Calculated properties

Q: What does PET-OMAD-S (machine-learned potential) give for ScPt2In (P4/mmm)?
A: The C44 is 51.84 GPa and the Hill-averaged Poisson ratio is 0.362.

Q: What does rev-vdW-DF2 give for CuNTi₂Zr (P4/mmm)?
A: The near-Fermi-level density of states (DOS, window half-width ≈ 0.4 eV) is 0.790 states/eV per atom.